Crystal, Case, Theory, Density of electronic states g(E) within roughly 0.2 eV on either side of the Fermi level [states/eV per atom], avg. Fermi velocity v_F [10⁵ m/s], Strain energy E_s [meV/atom], Shear stress τ [GPa]
fluorite-type platinum dialuminide, +2.25% shear strain between [001] and [110], DFT-PBEsol, 0.394, 9.872, 1.373, 1.090